Simulation summary

formula	space group	case	method	result
L12 Ni3Fe	Pm-3m, #221	(111) slab, film thickness 8.2 Å	DFT-PBE	density of states within about 0.2 eV of the Fermi level 0.873 states/eV per atom; largest spin moment on one atom 2.955 μB
HfZrS4	P2/m	sheet, 2 layers	HSE06@PBE	electron affinity 4.9 eV
Li4Zn4AsP3	P-43m, #215	-	DFT-PBE	calculated widest gap near the Fermi level 1.057 eV; calculated gap between filled and empty levels 1.057 eV
HfZrTiN3	I4mm, #107	neutral vacancy on the N sublattice (next to 4 Hf, 1 Ti and 1 Zr), 30-atom cell, chemical potentials of the pure elements	DFT-PBE	formation energy 3.3 eV